r2SCAN predicts that Rb2HfCl2I4 [C2/m, no. 12] (+0.5% [100] uniaxial strain) (remark: without LO-TO splitting) has a highest optical phonon frequency at Γ of 291 cm⁻¹.